* CrMoO3 (space group R3c), double counting: following, bands: r2scan, kelvin: 600, wavelength: 633: r2SCAN+DMFT at 600 K with no U on the anions, paramagnetic, at long wavelengths long-wavelength refractive index from DMFT 2.92